Computed values

MnIn2TeO8 in Cmmm; PBEsol (remark: doubtful: the gap is so narrow that the bands may be inverted); harmonic average of the effective mass of holes over crystal directions 4.636 mₑ
CdPb4Se2STe2 in Cm; r2SCAN; harmonic average of the effective mass of holes over crystal directions 0.258 mₑ; E_mix (ref. Pb4CdSe3Te2 and Pb4CdS3Te2, both R-3m) 1.070 meV atom⁻¹
Th2S2SeH2 in R-3m, sheet, 3 layers; TASK (remark: doubtful); harmonic average of the effective mass of holes over crystal directions 1.021 mₑ
InNO2 in P3_121; PBEsol; harmonic average of the effective mass of holes over crystal directions 0.649 mₑ; Hill shear modulus 8.55 GPa; Young's modulus (Voigt–Reuss–Hill average) 22.83 GPa; C11 32.74 GPa; C12 20.87 GPa; C13 14.65 GPa
Rb2O4ICl in C2/m; r2SCAN; harmonic average of the effective mass of holes over crystal directions 1.551 mₑ; E_mix (ref. RbO2Cl and RbO2I, both Cmcm) 15.18 meV atom⁻¹
Bi2Au2AgK2Fr in C2/m; PBEsol (remark: doubtful); harmonic average of the effective mass of holes over crystal directions 0.255 mₑ
Y2CBr2 in R-3m, sheet, 2 layers; optB88-vdW (remark: doubtful); harmonic average of the effective mass of holes over crystal directions 0.731 mₑ
Bi3Li12Sb in Imm2; PBEsol; harmonic average of the effective mass of holes over crystal directions 0.285 mₑ; E_mix (ref. Li3Bi and Li3Sb, both P63/mmc) 0.827 meV atom⁻¹
Hf2ZrS4Se2 in Cm, sheet, 2 layers; LDA; harmonic average of the effective mass of holes over crystal directions 0.190 mₑ
Zn2Ga2N2SO in Pm; vdW-DF-cx (remark: doubtful: the gap is so narrow that the bands may be inverted); harmonic average of the effective mass of holes over crystal directions 0.260 mₑ
Ti2ScKO6 in C2/c; r2SCAN+D3(BJ)-ATM; harmonic average of the effective mass of holes over crystal directions 2.679 mₑ
IrPS3Se in C2/m; rev-vdW-DF2; harmonic average of the effective mass of holes over crystal directions 1.115 mₑ